When the Mo_Si defect in the first atomic layer of Si-terminated t-WSi2(112) is calculated with rev-vdW-DF2 (remark: this method missed its lab check on pure metals), the Mo-for-Si substitution energy vs. solid molybdenum and silicon is 1.94 eV and the segregation energy ΔE_seg referenced to a like site 4.4 Å beneath the surface (negative values favour this site) is -0.11 eV.

We ran r2SCAN on Li2RhGa (F-43m) (remark: not checked against measurements) and found that its product of bulk resistivity and electron mean free path, ρ₀λ, for constant mean free path is 9.55 ×10⁻¹⁶ Ω m².

We ran B2GP-PLYP-D3(BJ)//ωB97X-D3(BJ) on the gas-phase dissociative ionization e⁻ + ZrCl3(OPh) → ZrCl2(OPh) + Cl⁺ + 2 e⁻ (remark: not checked against measurements) and found that its thermodynamic threshold (T = 0 K) is 17.91 eV.

When rhenium adatom on freestanding polycrystalline-type graphene with a 21.8° tilt grain boundary of pentagon-heptagon (5-7) dislocations is calculated with r2SCAN+rVV10 (remark: this method missed its lab check), the E_f at the lowest-energy site (μ_Re = bulk Re) is 7.27 eV, the energy relative to bulk Re at the transition state for passing through is 10.25 eV, the energy at the most stable site relative to an adatom on the pristine sheet is -0.53 eV and the energy relative to an adatom on the pristine sheet at the transition state for passing through is 2.46 eV.

We ran a mean-field microkinetic model on rev-vdW-DF2 (worse than guessing on published processes) on thermal ALD of rhodium films on Rh(111) from Rh(CH2CHCH2)3, with (CH3)3CNH2 as the second reactant (doses: 10 Pa for 2 s then 100 Pa for 10 s, with 5 s purges) (remark: this model missed its lab check; the model has no sink for the precursor's carbon, so any that stays limits growth; no growth of Rh, with solid C favoured; that may be false, as this functional puts deposition too far uphill) and found that its net Rh deposition per ALD cycle at 100 °C is 0.00 atoms/nm², its net Rh deposition per ALD cycle at 200 °C is 0.00 atoms/nm², its net Rh deposition per ALD cycle at 300 °C is 0.00 atoms/nm² and its net Rh deposition per ALD cycle at 400 °C is 0.010 atoms/nm².

We ran r2SCAN+rVV10 on the SF4/NiSi(010) adsorption system, bare substrate, Pnma axes with b < a and b < c (non-dissociative adsorption, θ = 0.89 nm⁻²) (remark: the thin slab distorts; the surface is metastable, as it has a lower form; at best metastable, as a reacted form is lower in r2SCAN+rVV10) and found that its slab deformation energy is 0.20 eV, its adsorbate distortion energy is 0.72 eV, its interaction energy of the deformed adsorbate and surface is -2.29 eV, its adsorption energy contribution from nonlocal vdW correlation is -0.34 eV, its change in zero-point vibrational energy on adsorption is 0.00 eV and its highest harmonic vibrational frequency of the adsorbate is 698 cm⁻¹.

When H_i near the pseudomorphic Si0.75Ge0.25/Si(001) interface (interface 1, 4.1 Å deep in Si, 2 bonded Si neighbours when charged +1, 1 when charged -1) is calculated with HSE06 (remark: one site in one model; a metastable level; its depth differs with its charge; this method missed its lab check; includes rebonding), the defect transition level above the valence band of Si0.75Ge0.25 for charge +1 → 0, without lattice relaxation after the transition is 0.70 eV, the energy gained by relaxing the defect in charge state 0 from the geometry of charge state +1 is 0.04 eV, the defect transition level above the valence band of Si0.75Ge0.25 for charge 0 → +1, without lattice relaxation after the transition is 0.61 eV, the energy gained by relaxing the defect in charge state +1 from the geometry of charge state 0 is 0.05 eV and the 1D configuration coordinate offset ΔQ, charge states +1/0 is 5.3 amu^½ Å.

When the gas-phase ion-pair formation e⁻ + GaMe2(OPh) → GaMe2⁺ + OPh⁻ + e⁻ is calculated with B2GP-PLYP-D3(BJ)//ωB97X-D3(BJ) (remark: not checked against measurements), the thermodynamic threshold (T = 0 K) is 7.20 eV.

When a surface Si atom (bonded to 3 O, and to C of the adsorbate; 1.2 Å below the adsorbate-free surface's top heavy atom) beside reacted 3-hexyne (inserted into a surface Si-O bond) on amorphous SiO2 after drying, with 1.4 free OH/nm² and exposed, strained Si centers (θ = 0.69 nm⁻²) is calculated with r2SCAN ΔSCF on r2SCAN+rVV10 geometries (remark: its lab check passed, but had no case like this; one small patch, and a learned potential made the glass; the surface is metastable, as it has a lower form; other products may be lower), the Si 2p3/2 core-level binding energy (CLBE, from the surface's pre-adsorption vacuum level, aligned to one measured peak) is 108.06 eV, the Si 2p3/2 BE shift from the substrate signal is -0.75 eV, the Si 2p3/2 core-level shift excluding final-state screening, relative to the same line of the substrate is -0.49 eV and the relaxation contribution to the Si 2p3/2 chemical shift with respect to the substrate peak is -0.26 eV.

We ran HSE06 on Cr on Si's site in diamond cubic Si (Fd-3m) (charge -1, spin 3/2, about C3v symmetry, nucleus: Si with 4 Si at 2.36 Å, 3.84 Å from the atom with the most spin, mean of 6 alike) and found that its site spin magnetisation (Voronoi-cell integration) is -0.010 electrons, its site-projected net spin of s character (PAW sphere) is 0.001 electrons, its spin-up minus spin-down p occupation in the atom's PAW sphere is -0.001 electrons and its d contribution to the site's PAW-sphere spin magnetisation is -0.002 electrons.

We ran HSE06 on Li on Zn's site next to a vacancy of In in InGaZnO4 (P2/m) (with its cations ordered, on the In site with 6 O neighbours at a mean 2.19 Å, net spin 3 μB at charge +1 and 2 μB at charge 0) (remark: the same atoms are lower as another defect; from an extrapolated curve; such barriers missed their lab check, and real ones can be far lower) and found that its ΔE_b for electron capture, q = +1 (classical, from potential energy curves along the configuration coordinate) is 0.33 eV, its Marcus activation energy for electron capture by the defect in charge state +1 is 0.61 eV, its E_b,p (classical, CC diagram, q = 0 before capture) is 0.08 eV and its Marcus barrier for valence-band hole capture by the 0 charge state is 0.10 eV.

When gaseous NiCl2 (10 Pa in 100 Pa of N2) is calculated with ωB97M-V//PBE0-D3(BJ) (remark: not checked against measurements; spin-contaminated; a ground state's spin is unsure), the log10 f_monomer at equilibrium, formula-unit basis, 100 °C is -3.5, the log10 f_monomer at equilibrium, formula-unit basis, 200 °C is -1.6, the log10 f_monomer at equilibrium, formula-unit basis, 300 °C is -0.4 and the log10 f_monomer at equilibrium, formula-unit basis, 400 °C is 0.0.

We ran ωB97M-V//PBE0-D3(BJ) on the gas-phase reaction CHF3 → CHF2 + F (remark: not checked against measurements) and found that its Δ_rH(298 K) is 530.1 kJ/mol.

We ran ωB97M-V/SMD//B3LYP-D4 on the splitting of Si(OH)3-Cl at the Si-Cl bond by F⁻ under aqueous conditions (associative pathway, 3 additional explicit waters, etchant concentration 1 mol/L) (remark: this method missed its lab check) and found that its electronic energy ΔE of the prereaction complex referenced to the free reactants is -66.7 kJ/mol, its relative electronic energy of TS1 (Si–F bond forming, separated reactants = 0) is -51.7 kJ/mol, its ΔE_elec of the intermediate (adduct) vs. separated reactants is -86.8 kJ/mol, its ΔE_elec of the Si–Cl bond-breaking transition state TS2 vs. separated reactants is -85.0 kJ/mol and its electronic energy of the post-reaction complex with respect to the separated reactants is -144.9 kJ/mol.

When the gas-phase electron-impact dissociative ionization e + TaH2F2 → TaHF2⁺ + H + 2e is calculated with r2SCAN-D4//ωB97X-D3(BJ) (remark: not checked against measurements), the thermodynamic threshold (T = 0 K) is 11.10 eV.

We ran CCSD(T)//ωB97X-D3(BJ) on the production of OH⁻ plus SiF by dissociative attachment of a free electron to vapor-phase SiF(OH) (remark: not checked against measurements) and found that its thermodynamic threshold (T = 0 K) is 3.73 eV.

We ran r2SCAN on an interstitial nitrogen impurity at the (011) twin interface in C54 TiSi2 (3.53 solute atoms nm⁻², cell setting with a shortest and c longest) and found that its nearest-neighbour N–Si spacing (minimum) is 1.73 Å, its nearest-neighbour N–Ti spacing (minimum) is 1.95 Å, its Q_Bader of solute N is -2.19 e and its grain boundary expansion relative to the clean boundary, measured along the boundary normal is 0.18 Å.

When the reaction Si-C + H2 → Si-H + H-C of one molecule with one Si-C bond in hydrogenated amorphous silicon carbonitride (a-SiCN:H, 39 at.% H, Si36N22C28H54 cell) (Si–C 1.92 Å, one bond taken as typical, target Si linked to 2 N and 2 C, outgoing C linked to 4 Si at 98°/106°/108° to the bond) is calculated with r2SCAN on r2SCAN+rVV10 geometries (remark: the same calculation in r2SCAN+rVV10 missed its lab check on reaction energies; the glass is a bond-switching model), the E(product) − E(empty glass) − E(free molecule) is 1.29 eV.

When the band of the bend of OH bonded to two Al (the 2nd highest in wavenumber of 3 such; 2 modes per cell) at the reacting site after the step O-H* + SiMe3(NMe2) → O-SiMe3* + HNMe2 on hydroxylated α-Al2O3(0001) (15.3 bridging OH/nm²) (in-plane cell area of 1.4 nm²) is calculated with PBEsol (remark: such values missed their lab check in r2SCAN+rVV10; the product may have lower forms; less sure, as it couples to atoms that were held), the harmonic vibrational frequency (intensity-weighted average) is 803 cm⁻¹.

When substitutional P on the Ir site at the Σ3 (111)[1-10] symmetric tilt grain boundary of CsCl-type IrAl (A = 0.62 nm² per solute) is calculated with RPBE (remark: not checked against measurements; the fracture surfaces are metastable), the Rice-Wang ΔW_sep per solute, no solute migration to a better surface site after cleavage (< 0 embrittling) is -2.10 eV.

We ran ωB97M(2)//PBE0-D3(BJ) on the gas-phase reaction Si3H8 → Si(SiH3)2 + H2 and found that its ΔH_rxn at 298 K is 229.4 kJ/mol.

We ran r2SCAN-D4//ωB97X-D3(BJ) on the gas-phase abstraction reaction of H atoms with IrF6 to give IrF5 and HF (remark: the same calculation in ωB97M-V missed its lab check on transition metals' reaction enthalpies; a ground state's spin is unsure; strong spin-orbit coupling is left out) and found that its Δ_rH(298 K) is -166.2 kJ/mol.

We ran r2SCAN on a (310) slab of Cu (copper) (Fm-3m) (15.8 Å thick slab, relaxed (1×1) surface, cleaved between atomic layers 0.56 Å apart, Cu atom 1.52 Å below the topmost atom) and found that its vertical shift from the bulk lattice site (positive towards the vacuum) is 0.04 Å, its lateral displacement relative to the bulk-terminated position is 0.04 Å, its q_Bader is 0.00 e and its d_min(Cu-Cu) is 2.429 Å.

We ran harmonic transition-state theory on optB88-vdW//rev-vdW-DF2 on the reaction Ru(acac)* → Ru(CH3C(O)CC(CH3)O)* + H* on Al-terminated RuAl(100) (acac: acetylacetonate) (remark: the same calculation in rev-vdW-DF2 missed its lab check on barriers; the barrier may be too low, as DFT didn't follow the whole path) and found that its log₁₀ of the forward rate constant k_f (s⁻¹) at 200 °C is 0.4, its log₁₀ of the forward rate constant k_f (s⁻¹) at 300 °C is 2.6, its log₁₀ of the forward rate constant k_f (s⁻¹) at 400 °C is 4.2 and its log10 of the site-normalized backward rate constant in s⁻¹ at unit coverages, 300 °C is 7.0.